HSEsol gives RuAgZnSn in F4̄3m, cubic a calculated band gap of 0.00 eV.